## Ta3Mo13 (Amm2)
r2SCAN meta-GGA results
worst-axis resistivity scaling figure of merit ρ_0 × λ: 8.98 ×10⁻¹⁶ Ω m²